When the reaction SiH4(g) + H* → SiH3* + H2(g) (exchange with a surface group; the molecule's H atom bonds to the surface group's H atom, and the rest of the molecule stays on the surface) at a surface P atom on GaP(001) 2×2 surface under H coverage (one H on each dimer, 1.18 nm² cell) is calculated with r²SCAN+rVV10, the TS distance between the two H atoms that become bonded is 0.91 angstrom, the d(Si–H) at the TS (bond cleaved) is 1.84 angstrom, the d(P–H) at the TS (bond cleaved) is 1.89 angstrom and the lower limit of the transition-state imaginary frequency is 538 1/cm.

We ran r²SCAN+rVV10 on Ag-for-Pt substitution in a freestanding 1T-phase PtS2 monolayer (remark: such values missed their lab check) and found that its E(0/1+) - E_VBM is 0.16 eV, its E_CBM - E(0/1+) is 1.90 eV, its (+1/0) transition level referenced to vacuum is -6.52 eV, its E(1-/0) - E_VBM is 1.38 eV, its E_CBM - E(1-/0) is 0.68 eV and its (0/-1) transition level referenced to vacuum is -5.30 eV.

We ran DFT-r2SCAN on an O atom (bonded to 1 In, 1 Ga and 1 Zn; 3.74 Å from the defect) at an O vacancy holding one H (charge -1; as H on metal; the missing O was bonded to 1 In and 2 Ga; nearest metals Ga at 1.6 Å, Ga at 1.8 Å, In at 2.3 Å, Zn at 3.2 Å and Zn at 3.2 Å) in amorphous InGaZnO4 of low density (4.75 g/cm³) (remark: such values missed their lab check; a learned potential made the glass; metals trap two of the electrons, and in HSE06 such forms are almost never as stable as charge +1) and found that its ¹⁷O C_Q is 4.78 MHz and its EFG tensor asymmetry is 0.54.

We ran rev-vdW-DF2 on the elementary step CHCC* + * → CH* + C2* on Al-terminated Al3Ti(110) and found that its r‡(C–C), breaking bond is 1.90 angstrom, its abs(ν_imag) at the TS, rigid slab is 269 1/cm, its net QTAIM charge on the adsorbate in the transition state is -3.46 e and its change in forward activation energy on including zero-point energy is -0.07 eV.